Simulation summary

With PBE+D3(BJ), we obtain for monoclinic W3MoTe8 (Pm) (-1.2% uniaxial strain parallel to [100]) a distance from Te to its farthest first-shell neighbor of 2.802 Å and an average transverse strain of 0.458 %.
Calculations on orthorhombic Zn5SSe2Te2 (Imm2) with r²SCAN yield a distance from Te to its farthest first-shell neighbor of 2.604 Å.
Calculations on orthorhombic Mg2PbSeTe2 (Imm2) (+1% uniaxial strain parallel to [010]) with r²SCAN yield a distance from Te to its farthest first-shell neighbor of 3.120 Å and an average transverse strain of -0.424 %.
Calculations on orthorhombic GaInTe2 (I222) (+2% (010) biaxial strain) with GGA-PBEsol yield a distance from Te to its farthest first-shell neighbor of 2.832 Å and a strain perpendicular to the (010) plane of -1.793 %.
Calculations on monoclinic VNiTe4 (P2_1/m) (+1.2% uniaxial strain parallel to [010]) with GGA-PBEsol yield a distance from Te to its farthest first-shell neighbor of 2.714 Å and an average transverse strain of -0.485 %.
With r²SCAN, we obtain for monoclinic Pb8Se7Te (C2/m) (-1% (100) biaxial strain) a distance from Te to its farthest first-shell neighbor of 3.191 Å and a strain perpendicular to the (100) plane of 1.034 %.
Calculations on orthorhombic Zn3Cd3C2Te2 (Cmm2) (+2.4% (001) biaxial strain) with GGA-PBE yield a distance from Te to its farthest first-shell neighbor of 2.925 Å and a strain perpendicular to the (001) plane of -2.210 %.
Calculations on monoclinic Ge3Sc2Se3Te3 (C2/m) (under 0.5 GPa) with GGA-PBE yield a distance from Te to its farthest first-shell neighbor of 3.025 Å and a volume strain εV of -1.017 %.
Calculations on orthorhombic hafnium pentatelluride (Cmcm) (+2% (010) biaxial strain) with PBE+D3(BJ) yield a distance from Te to its farthest first-shell neighbor of 3.563 Å and a strain perpendicular to the (010) plane of -0.584 %.
With PBE+D3(BJ), we obtain for monoclinic Ga8Te3Se3S2 (Cm) (+3% uniaxial strain parallel to [010]) a distance from Te to its farthest first-shell neighbor of 2.664 Å and an average transverse strain of -0.706 %.
With r²SCAN, we obtain for Cd4SeTe3 (Pmm2) (-4.5% biaxial strain in the (100) plane) a distance from Te to its farthest first-shell neighbor of 2.807 Å and a strain perpendicular to the (100) plane of 4.704 %.
Calculations on Pb3CdSn2Te6 (Amm2) (-2% biaxial strain in the (100) plane) with GGA-PBE yield a distance from Te to its farthest first-shell neighbor of 3.294 Å and a strain perpendicular to the (100) plane of 0.329 %.
With rev-vdW-DF2, we obtain for orthorhombic Mo3WTe8 (Imm2) (-0.5% (010) biaxial strain) a distance from Te to its farthest first-shell neighbor of 2.733 Å and a strain perpendicular to the (010) plane of 0.233 %.
Calculations on monoclinic PtTiTe4 (P2/m) (under 4 GPa) with PBE+D3(BJ) yield a distance from Te to its farthest first-shell neighbor of 2.748 Å and a volume strain εV of -6.362 %.
Calculations on monoclinic Cd3SeTe2 (C2) (-1.5% (001) biaxial strain) with GGA-PBEsol yield a distance from Te to its farthest first-shell neighbor of 2.826 Å and a strain perpendicular to the (001) plane of 1.662 %.
With r²SCAN, we obtain for orthorhombic HgCd2STe2 (Imm2) a distance from Te to its farthest first-shell neighbor of 2.822 Å.
Calculations on monoclinic Cd8Se3Te5 (Pm) (-1.2% uniaxial strain parallel to [010]) with r²SCAN yield a distance from Te to its farthest first-shell neighbor of 2.846 Å and an average transverse strain of 0.411 %.
With PBE+D3(BJ), we obtain for monoclinic W2Nb2Se7Te (Cm) (-3% (100) biaxial strain) a distance from Te to its farthest first-shell neighbor of 2.737 Å and a strain perpendicular to the (100) plane of 1.524 %.
Calculations on monoclinic FeTeS (P2_1/c) (+1% uniaxial strain parallel to [010]) with GGA-PBE yield a distance from Te to its farthest first-shell neighbor of 2.744 Å and an average transverse strain of -0.142 %.
Calculations on Cd5HgTe6 (C2/m) (at 4 GPa) with GGA-PBE yield a distance from Te to its farthest first-shell neighbor of 3.034 Å and a volume strain εV of -10.28 %.
Calculations on monoclinic Mo3WS3Te5 (Pm) (under 4 GPa) with rev-vdW-DF2 yield a distance from Te to its farthest first-shell neighbor of 2.725 Å and a volume strain εV of -7.553 %.
With PBE+D3(BJ), we obtain for orthorhombic W2S3Te (Imm2) (+0.5% uniaxial strain parallel to [100]) a distance from Te to its farthest first-shell neighbor of 2.720 Å and an average transverse strain of -0.079 %.
Calculations on orthorhombic ZnCd4Te5 (Imm2) (-1% (001) biaxial strain) with r²SCAN yield a distance from Te to its farthest first-shell neighbor of 2.837 Å and a strain perpendicular to the (001) plane of 1.283 %.
Calculations on monoclinic Cd4SSe2Te (Pm) (+0.75% uniaxial strain parallel to [010]) with GGA-PBE yield a distance from Te to its farthest first-shell neighbor of 2.847 Å and an average transverse strain of -0.258 %.